DFT results

| Compound | Symmetry | Case | Method | Remark | Result | observed |
|---|---|---|---|---|---|---|
| Si3As4 | No. 159 | biaxially strained by -2.4% in the (0001) plane | GGA-PBEsol | - | strain along the (0001) plane normal 1.374 % | - |
| Zn2SeTe | No. 115 | - | Stillinger-Weber (force field) | - | atomic volume 25.6 Å³ per atom | - |
| AlPS4 (aluminum thiophosphate) | No. 112 | - | r²SCAN+D3(BJ) | - | E_form -0.76 eV/atom | - |
| NaPSeTe | P3m1 | - | HSE06@PBE | - | theoretical bandgap 0.29 eV | - |
| LiZn2InSe4 | I-42m | at 0.5 GPa | MACE-MPA-0+D3(BJ) (machine-learned potential) | - | atomic volume 23.8 Å³ per atom | - |
| BaHfNi4Al6 | No. 191 | - | LDA | doubtful: it includes the strain energy of another functional's geometry | E_form -0.38 eV/atom | - |
| Re3Fe3Ni2 | Amm2 | - | MACE-MPA-0 (machine-learned potential) | - | atomic volume 12.6 Å³ per atom | - |
| CdZnS2 | No. 156 | - | TPSS | doubtful: it includes the strain energy of another functional's geometry | relative energy vs. the R3m polymorph -0.88 meV per atom | - |
| wurtzite indium(III) nitride | No. 186 | biaxially strained by +3% in the (0001) plane | PBE0 | doubtful: the step to a band edge, which was taken from another method's bands, may not hold here | theoretical bandgap 1.15 eV | unstrained InN (wurtzite, P63mc): band gap = 0.7 eV (298 K, approximate) |
| KLaFeTaO6 | F-43m | - | vdW-DF-C09 | doubtful: it includes the strain energy of another functional's geometry | E_form -2.76 eV/atom | - |
| Cs2Au2Br5Cl | No. 42 | biaxially strained by +1.5% in the (001) plane | PET-OMat-S (machine-learned potential) | - | strain energy per atom 1.157 meV per atom; mean biaxial stress (tension positive) 0.309 GPa | - |
| ZnCd3O4 | P-43m | - | GGA-PBE | - | unit-cell edge length a 5.011 angstrom; density 6.159 g cm⁻³; average nearest-neighbor distance ⟨dNN⟩ 2.094 angstrom; distance from zinc to the closest atom in its first coordination shell 2.014 angstrom; longest center-to-vertex distance in the Zn coordination polyhedron 2.014 angstrom | - |